First-principles data

BaSr (#227), (311)-oriented surface, film thickness 11.5 Å by MS1 (remark: doubtful: it includes the strain energy of another functional's geometry) => surface energy 0.37 J/m^2
HgTlCl (#129) by HSE06 (remark: doubtful: it includes the strain energy of another functional's geometry) => formation energy -0.67 eV per atom
V₇Pd (#229) by HSE06 => theoretical band-gap energy 0.00 eV
TaNbN (P21/m) by PBEsol => N(E) within ~0.2 eV of E_F 0.380 states/eV per atom
1T-SiTe2 (P-3m1) by PBEsol+SOC (remark: doubtful) => N(E) within ~0.4 eV of E_F 0.425 states/eV per atom
CaCo3Ga2 (P6/mmm), Ti substituting for Ca, 1 in 6 by r2SCAN (remark: doubtful) => ΔE_sub 0.37 eV
AlGaP₂Te₄Se₄ (#1) by PBEsol => formation energy -0.15 eV per atom
Pb3SnS4 (P21/m), (010) surface, 10.3 Å film by HSEsol => ionization potential 4.91 eV
Ce₂Pd₄PtGa₃ (#115) by PBEsol => cell parameter a 3.960 Å, c-axis length 11.63 Å, crystallographic density D_x 10.11 g/cc, average distance from each atom to its closest neighbor 2.608 Å, mean separation ⟨d⟩ between platinum and its 8 closest neighbors 2.756 Å
In₃Te₄ (#166), Sb_In (site 1 of 2), 1 in every 12 substituted by optPBE-vdW => N(E) within ~0.4 eV of E_F 0.323 states/eV per atom
ScAlGe (#129), (100)-oriented surface, film thickness 3.9 Å by HISS => N(E) within ~0.2 eV of E_F 0.574 states/eV per atom
MoGe₂ (molybdenum digermanide) (#180), (0001)-oriented surface, film thickness 9.0 Å by LDA => workfunction 4.59 eV